Calculated properties

r2SCAN predicts that Sc2AgAu in P4/mmm has a nearest neighbours (Sc–Au) of 2.93 Å and a nearest neighbours (Sc–Ag) of 2.96 Å.
r2SCAN predicts that TiNbZnSn in Pmmm has a reflectance (450 nm) of 46 %, a reflectance (550 nm) of 48 %, a reflectance (633 nm) of 50 % and a reflectance (650 nm) of 51 %.
r2SCAN gives Ca4Ir7Sb6 in Im-3m a bulk modulus of 131 GPa.
r2SCAN predicts that ScHfAs$_2$ in I4$_1$/amd has a mean Bader basin volume (Sc) of 10.9 Å³, a mean Bader basin volume (Hf) of 14.2 Å³ and a mean Bader basin volume (As) of 27.3 Å³.